Computed values

When the silver copper chloride Ag$_{3}$CuCl$_{8}$ (space group R$\bar{3}$m) is calculated with PET-MAD-S 1.6 (machine-learned potential) (remark: without LO-TO splitting), the top zone-centre optical mode is 279 1/cm.